First-principles data

With r2SCAN meta-GGA, we obtain for Ac6UO12 (R-3) an E_f of -3.67 eV per atom.

Calculations on Cs2VBr4 (I4/mmm) with r²SCAN+U+rVV10 yield a hole effective mass mh* in the (001) plane of 6.7 mₑ.

Calculations on Zn2Au4MgBa (No. 166) with r2SCAN meta-GGA yield a density of states at the Fermi level with spin-orbit coupling of 0.34 per eV per atom.

Calculations on Ir2NbZrCa (No. 119) with r2SCAN meta-GGA yield a volume per atom of 21.4 A^3/atom.

Calculations on Bi2BeK4 (No. 166) with r²SCAN+rVV10 shifted to the HSE06 gap yield a long-wavelength index of refraction of 2.41, a high-frequency dielectric constant of 5.82, an index of refraction at 589 nm of 3.08, a long-wavelength Δn of 0.483, a birefringence Δn at 589 nm of 1.159 and a photon energy hν at the 1 per micron onset of direct absorption of 1.82 eV.

Calculations on InNi2Ac2 (No. 65) with r2SCAN meta-GGA yield a Vzz(In) of -5.29 ×10²¹ V/m², an asymmetry parameter of the electric field gradient at In of 0.42, a magnitude of CQ(In) of 98.8 MHz and a highest In NQR frequency of 16.2 MHz.

Calculations on SnMg2Rb3F9 (No. 164) with r2SCAN meta-GGA yield an effective mass of electrons of 3.90 mₑ.

With r²SCAN+rVV10, we obtain for ULaRbS4 (No. 74) a computed bandgap of 0.66 eV.

Calculations on Pd4La2As3Te (No. 115) with r2SCAN meta-GGA yield a Te 5p contribution to N(EF) in states per eV per Te atom of 0.35.

Calculations on Y3Pd8Zn (R3m) with r2SCAN meta-GGA yield a Vzz(Zn) of -2.66 ×10²¹ V/m², an asymmetry parameter of the electric field gradient at Zn of 0.00, a magnitude of CQ(Zn) of 7.84 MHz and a highest Zn NQR frequency of 2.35 MHz.

With r2SCAN meta-GGA, we obtain for Ga5Cu3Y2 (No. 72) an ε2 at 0.5 eV excluding the intraband (Drude) term of 65, an ε2 at 0.75 eV excluding the intraband (Drude) term of 37, an ε2 at 1 eV excluding the intraband (Drude) term of 24, an ε2 at 1.25 eV excluding the intraband (Drude) term of 20, an ε2 at 1.5 eV excluding the intraband (Drude) term of 17 and an ε2 at 2 eV excluding the intraband (Drude) term of 15.

With r2SCAN meta-GGA, we obtain for InNiCo2C (No. 123) a Co 3d contribution to N(EF) in states per eV per Co atom of 1.02, a Ni 3d contribution to N(EF) in states per eV per Ni atom of 0.36, an In 5s contribution to N(EF) in states per eV per In atom of 0.017, an In 5p contribution to N(EF) in states per eV per In atom of 0.15 and a C 2p contribution to N(EF) in states per eV per C atom of 0.12.

With r2SCAN meta-GGA, we obtain for Al4Ga2Ca (No. 136) an E_f of -0.24 eV per atom.

Calculations on Y2CoRhO6 (P21/c) with r²SCAN+U yield a mean Bader basin volume V_Bader of Y of 11.6 Å³, a mean Bader basin volume V_Bader of Co of 7.3 Å³, a mean Bader basin volume V_Bader of Rh of 11.5 Å³ and a mean Bader basin volume V_Bader of O of 11.1 Å³.

With r2SCAN meta-GGA, we obtain for Co3YSi2 (No. 74) an yttrium 4d occupation number per atom of 2.2, a barycentre of the filled part of the Y 4d band referenced to the Fermi energy of -2.62 eV, a cobalt 3d occupation number per atom of 8.0, a barycentre of the filled part of the Co 3d band referenced to the Fermi energy of -1.77 eV, a silicon 3p occupation number per atom of 2.9 and a barycentre of the filled part of the Si 3p band referenced to the Fermi energy of -4.14 eV.

Calculations on Pd3NdS4 (No. 223) with r2SCAN meta-GGA yield a mean Bader basin volume V_Bader of Nd of 17.7 Å³, a mean Bader basin volume V_Bader of Pd of 18.5 Å³ and a mean Bader basin volume V_Bader of S of 19.9 Å³.

Calculations on AuNi3O (No. 221) with r2SCAN meta-GGA yield a volume per atom of 11.5 A^3/atom.

With r2SCAN meta-GGA, we obtain for NiLa3Ca (No. 12) an E_f of -0.09 eV per atom.

With HSE06 hybrid DFT, we obtain for IrZnCu2O6 (No. 146) a computed Eg (direct) of 0.67 eV.

With r2SCAN meta-GGA, we obtain for CaP4O11 (No. 64) a Vzz(Ca) of -1.60 ×10²¹ V/m², an asymmetry parameter of the electric field gradient at Ca of 0.16, a magnitude of CQ(Ca) of 1.58 MHz and a highest Ca NQR frequency of 0.337 MHz.

Calculations on Fr2RbMoF6 (Fm-3m) with r²SCAN+U yield an E_f of -2.98 eV per atom.

Calculations on CuGaTeS (I212121) with r²SCAN shifted to the HSE06 gap yield a computed absorption onset relative to the band gap of 0.10 eV, a photon energy hν at the 10 per micron onset of direct absorption of 2.37 eV, an absorption coefficient at 589 nm from direct transitions of 5.4 per μm and an ideal solar cell efficiency for a 0.5 μm thick absorber with direct absorption only of 30.4 %.

With r²SCAN+rVV10, we obtain for In2Zn3S6 (No. 156) an average Bader charge of Zn of 0.96 e, an average Bader charge of In of 1.37 e and an average Bader charge of S of -0.94 e.

Calculations on TiLiRbO3 (No. 63) with HSE06 hybrid DFT yield a computed bandgap of 5.13 eV.